First-principles data

crystal, space group, system, theory, remark, result
amorphous Si3N4 with 4.3 NH2 and 4.3 NH per nm², -, "reaction N-H* + Hf(OiPr)4 → N-Hf(OiPr)3* + iPrOH (Hf(OiPr)4 = tetraisopropoxohafnium), 2.33 nm² cell", optB88-vdW//r²SCAN+rVV10, not checked against measurements; its edge-sharing tetrahedra may be unusually reactive; one patch of a glass that a learned potential made; the slab has a lower form, reaction energy (from the separated reactants to the adsorbed products) -1.36 eV; reaction energy (from the separated reactants to the separated products) -0.68 eV; desorption energy of the gaseous product 0.68 eV
amorphous SiO2 with 4.1 OH per nm², -, "reaction O-H* + Ru(EtCp)2 → O-Ru(EtCp)* + EtCpH (Ru(EtCp)2 = bis(ethylcyclopentadienyl)ruthenium) at a full inhibitor layer of pivalic acid (bound by tBuCOOH + OH* → C5H9O2* + H2O; 2.8 per nm²), less one molecule per cell,, 1.45 nm² cell, gas at 10 Pa", transition-state theory on optB88-vdW//r²SCAN+rVV10, not checked against measurements; one patch of a glass that a learned potential made; the separated products may be too high; the slab has a lower form; with estimated vibrations, Arrhenius activation energy of desorption of the gaseous product (250 °C) 1.47 eV; log10 of the rate constant of desorption of the gaseous product in s⁻¹ (250 °C) 3.6
gas-phase ligand-exchange reaction WOF4 + BH3 → WH(O)F3 + BH2F, -, -, ωB97M-V//ωB97X-D3(BJ), -, Eckart tunneling factor at the highest transition state (100 °C) 1; Eckart tunneling factor at the highest transition state (200 °C) 1; Eckart tunneling factor at the highest transition state (300 °C) 1; Eckart tunneling factor at the highest transition state (400 °C) 1
Si (silicon), -, "vanadium at an interstitial site, charge +2, spin 3/2, about Td symmetry, nucleus: V with 10 Si at 2.47 to 2.76 Å, part of the defect and with the most spin", r²SCAN on HSE06 geometries, -, net spin on the atom (in its Voronoi cell) 2.209 electrons
anatase-phase TiO2 with 1 Al substituted for Ti and 1 Li inserted interstitially in a cell of 8 formula units, -, "most stable of the configurations tested, unstressed, P222 space group", r²SCAN+rVV10, not checked against measurements, shortest lattice constant 3.788 Å; middle lattice constant 3.788 Å; longest lattice constant 9.388 Å; volume per formula unit 33.67 Å³; largest displacement from an ideal site 0.07 Å
InP (indium phosphide), F-43m, "Tl substituting for In at the (110) antiphase boundary, after a lateral shift from the ideal structure, charge state 0", DFT (r2SCAN), -, Bader charge of Tl (on the site nearest the fault plane) 0.29 e; distance from Tl to its nearest atom (on the site nearest the fault plane) 2.627 Å; Bader charge of Tl (far from the fault) 0.56 e; distance from Tl to its nearest atom (far from the fault) 2.605 Å; relaxation volume (far from the fault) 3.3 Å³
PbCdLi2, Fm-3m, crystal structure from r2SCAN, HSE06 + Boltzmann transport with a constant mean free path, the same calculation in r2SCAN missed its lab check; the mean Hall coefficient's sign depends on the scattering that is assumed, ordinary weak-field Hall coefficient at 295 K (negative if electron-like) 0.897 ×10⁻¹⁰ m³/C
zinc-blende GaSb, F-43m, W on Ga's site, DD-RSH-CAM, -, highest stable charge 1 e; lowest stable charge -1 e
V_Al–O_N at the 180° (10-10) DW in w-AlN, -, "IDB* (zigzag) domain wall, total defect charge q = -2, defect at x, y, z = (0.333, 0.667, 0) and (0.333, 0.667, -0.5) in the non-polar parent phase cell, one per 93 Å² of wall area, no bowing or kinks during wall motion", r²SCAN+rVV10, "not checked against measurements; the defect partly reverses its neighbours; uncorrected for its images' field, which can attract the wall", barrier for the wall to step through the defect (easier direction) 1.810 eV; barrier for the wall to step through the defect (harder direction) 2.269 eV; highest overall climb for the wall to pass the defect (easier direction) 3.440 eV; highest overall climb for the wall to pass the defect (harder direction) 4.305 eV
amorphous In-Ga-Zn oxide (In:Ga:Zn = 2:3:1), -, "O atom (bonded to 3 In and 1 Zn; 2.88 Å from the defect) at an O vacancy holding two H (charge 0; as two H on metals; the missing O was bonded to 1 In and 2 Ga; nearest metals Ga at 1.8 Å, In at 2.1 Å, Ga at 2.5 Å, Zn at 3.3 Å and Ga at 3.4 Å)", LAK on r²SCAN geometries, such values missed their lab check; a learned potential made the glass, quadrupole coupling C_Q of ¹⁷O 1.56 MHz
aqueous cleavage of the Si-O bond of Si(CH3)2(CH2OC(O)(C(CH3)(=CH2)))-OCH2CH3 by OH⁻, -, "associative pathway, 3 additional explicit waters, etchant concentration 1 mol/L", ωB97M-V/C-PCM//B3LYP-D4, this method missed its lab check; the change with temperature is unreliable, "log10 of the Eyring rate per bond in s⁻¹ (80 °C, 1 mol/L of etchant) 2.4"
a single F adatom on bare GaN(10-10), -, -, HSE06+D3(BJ)//r²SCAN+rVV10, not checked against measurements, adsorption energy from the free atom (negative if bound) -3.735 eV
amorphous HfO2 with 6.7×10¹⁴ OH/cm², -, "(cyclopentadienyl)tris(dimethylamido)hafnium adsorbed on a full inhibitor layer of butylamine (bound by BuNH2 + OH* → C4H10N* + H2O; 4.2 per nm²), less one molecule per cell,, supercell area of 1.19 nm²", transition-state theory on r²SCAN+rVV10, not checked against measurements; one patch of a glass that a learned potential made; with estimated vibrations, Arrhenius activation energy of molecular desorption (250 °C) 0.70 eV; log10 of the prefactor of molecular desorption in s⁻¹ (250 °C) 19.1; log10 of the rate constant of molecular desorption in s⁻¹ (150 °C) 10.7; log10 of the rate constant of molecular desorption in s⁻¹ (250 °C) 12.4
RuAl, Pm-3m, "Mn migration by the vacancy mechanism, on Al's site, paired with a vacancy of Al", RPBE on r²SCAN geometries, not checked against measurements; the vacancy wasn't relaxed in its final electronic state, solute-vacancy binding energy (positive if they attract) -0.04 eV
O interstitial in 1:4:1 (In:Ga:Zn) amorphous In-Ga-Zn oxide, -, "where, in charge state 0, a peroxide bond joins an O lying 1.92 and 1.95 Å from two Ga atoms to an O lying 2.03 Å from Ga and 2.06 Å from Zn", DD-PBE0, "a learned potential made the glass; not checked against measurements, and a related check on crystals missed; one site in one model", transition level below conduction band (0/-2) 1.45 eV; transition level above valence band (0/-2) 2.71 eV
the reaction Ti(CH3)(Cp)* → Ti(CH3)* + (Cp)* on Al-terminated Al3Ti(110), -, -, rev-vdW-DF2, this method puts whole depositions too far uphill, reaction energy (each species adsorbed separately) 1.29 eV
Mo substituting for one Si atom at a depth of 4.2 Å in Si-terminated TaSi2(10-12), -, -, rev-vdW-DF2, this method missed its lab check on pure metals, "substitution energy (Mo taken from solid Mo, Si returned to solid Si) 2.11 eV"
low-density amorphous InGaZnO4 (5.53 g/cm³), -, "In atom (with a share of the trapped electrons; neighbours O at 2.16, 2.19 and 2.21 Å; nearest metal Zn at 2.99 Å; 2.16 Å from the defect) at an O vacancy holding one H (charge -1; as H on metal; the missing O was bonded to 1 In, 1 Ga and 2 Zn; nearest metals Ga at 1.9 Å, Zn at 2.0 Å, In at 2.2 Å, Zn at 2.7 Å and Ga at 3.5 Å)", HSE06 ΔSCF on r²SCAN geometries, "not checked against measurements; a learned potential made the glass; it may ionize in a larger cell; metals trap two of the electrons, and in HSE06 such forms are almost never as stable as charge +1; without the cell's charged background, about 0.2 eV higher per unit of positive charge", core-level In 3d binding-energy shift (relative to its element's mean in the defect-free film) -1.17 eV
trifluoroacetylacetone (enol) adsorbed on bare Co(0001), -, 1.19 intact molecules per nm², r²SCAN+rVV10 in VASP, this method missed its lab check, adsorption energy (negative if bound) -1.64 eV
dissociation of adsorbed CH3OH into adsorbed CH2OH and H on the N/Ti-terminated TiN(100) surface, -, -, harmonic transition-state theory on r²SCAN+rVV10//rev-vdW-DF2, the same calculation in rev-vdW-DF2 missed its lab check on barriers, "log10 of the forward rate constant in s⁻¹ (200 °C) -3.0; log10 of the forward rate constant in s⁻¹ (300 °C) -0.4; log10 of the forward rate constant in s⁻¹ (400 °C) 1.4; log10 of the backward rate constant in s⁻¹ (300 °C, per site at unit coverages) 5.8; log10 of the reaction probability per collision from the gas (300 °C) -9.8"
CdS (cadmium sulphide), P63mc, "cubic stacking inclusion, four layers thick, on (0001), both boundaries taken together", DFT (r2SCAN), not checked against measurements, fault energy 24.5 mJ/m²; fault energy before relaxation 24.7 mJ/m²
polar orthorhombic ZrO2 (space group 29) with cation-site Mg at 3.12% and compensating O vacancies on 1.56% of the O sublattice, -, "(111) film, 0% biaxial strain, one Zr31MgO63 SQS", r²SCAN+rVV10, -, volume per cation site 33.93 Å³; mean polar displacement of the anions from their fluorite sites 0.273 Å; mean in-plane stress (positive if tensile) 0.3 GPa
SiH2 on the bare molybdenum (110) surface, -, "coverage 0.89 per nm², reacted: split into SiH (on Mo) and H (on Mo), 1 Si-H bond opened", vdW-DF2, the same calculation in r2SCAN+rVV10 missed its lab check; other products may be lower, reactive adsorption energy from the gas (negative if exothermic) -3.47 eV
silicon nitride wet-etch step in which H2O cleaves the Si-N bond of the model cluster Si(NHSiH3)3-NH2 in aqueous solution, -, "in neat water with 3 additional explicit waters, associative route", r²SCAN-D4/SMD//B3LYP-D4, this method missed its lab check; the change with temperature is unreliable; ωB97M-V's Si-N barriers are far below those from measured etch rates, "log10 of the Eyring rate per bond in s⁻¹ (80 °C, in pure water) 0.1; log10 of the Eyring rate per bond in s⁻¹ (160 °C, in pure water) 0.8"
"NH2/OH/NH-terminated amorphous Si2N2O (1.7, 3.4 and 3.4 groups/nm², respectively)", -, "reaction N-H* + RuO4 → N-RuO3(OH)*, 10 Pa gas pressure, 1.18 nm² cell", transition-state theory on HSE06-D3(BJ)//r²SCAN+rVV10, "r2SCAN+rVV10 missed its lab check on sticking probabilities; an electron probably moves on adsorption; its edge-sharing tetrahedra may be unusually reactive; one patch of a glass that a learned potential made; the product can fall back, so it assumes a further step that takes 1 s; the slab has a lower form; with estimated vibrations", "log10 of the net rate per site in s⁻¹, ignoring competing reactions (150 °C) -18.3; log10 of the net rate per site in s⁻¹, ignoring competing reactions (250 °C) -17.4; log10 of the net rate per site in s⁻¹, ignoring competing reactions (350 °C) -16.7; log10 of the net rate per site in s⁻¹, ignoring competing reactions (450 °C) -16.2"
gas-phase reaction Cr(CO)4 → Cr(CO)3 + CO, -, -, a collision-limit estimate on ωB97M-V//PBE0-D3(BJ), "not checked against measurements; unsure, as CCSD(T) disagrees; a ground state's spin is unsure", log10 of an upper bound on the high-pressure rate constant in s⁻¹ (200 °C) 6.2; log10 of an upper bound on the high-pressure rate constant in s⁻¹ (300 °C) 8.6; log10 of an upper bound on the high-pressure rate constant in s⁻¹ (400 °C) 10.2
the gas-phase reaction CrO2F2 → CrO2F + F, -, -, a collision-limit estimate on ωB97M(2)//PBE0-D3(BJ), not checked against measurements, log10 of an upper bound on the high-pressure rate constant in s⁻¹ (200 °C) -32.9; log10 of an upper bound on the high-pressure rate constant in s⁻¹ (300 °C) -24.0; log10 of an upper bound on the high-pressure rate constant in s⁻¹ (400 °C) -17.8
[BiCl3(H2O)3] dissolved in water, -, "six-coordinate octahedral, total spin 0", B3LYP-D4/C-PCM with 12 explicit outer waters, -, mean bond length from Bi to Cl 2.680 Å; mean bond length from Bi to water 2.550 Å; number of hydrogen bonds donated to the outer waters 6; number of hydrogen bonds accepted from the outer waters 6
NbPS, Immm, "r²SCAN geometry, a < b < c setting", r²SCAN + spin-orbit coupling, -, mean Fermi velocity 3.38 ×10⁵ m/s
C (carbon), Fd-3m, "cleavage along the (110) plane, cleaved between atomic layers spaced 1.26 Å apart", HSE06 on r²SCAN geometries, not checked against measurements, "relaxed work of separation (both faces together, in the 1×1 cell) 11.87 J/m²"
isolated Mn⁰–Kr⁰ atom pair, -, "CM-frame energies, classical scattering off the repulsive wall of the lowest electronic state found", scalar-relativistic r²SCAN, not checked against measurements, momentum-transfer cross section (at 100 eV) 3.95 Å²; momentum-transfer cross section (at 300 eV) 2.41 Å²; momentum-transfer cross section (at 1000 eV) 1.28 Å²; momentum-transfer cross section (at 3000 eV) 0.637 Å²
adsorbed SiH3 on Ru(10-11), -, -, rev-vdW-DF2, "some starts fell apart, so it may be short-lived", shortest bond from adsorbate Si to surface Ru 2.35 Å; shortest bond from adsorbate H to surface Ru 1.73 Å; longest Si-H bond length within the adsorbate 1.76 Å